Compound  Space group  System  Theory  Magnetization M [μB per atom]
NbCoCu  Imma  +1.6% biaxial strain in the (001) plane  LDA  0.0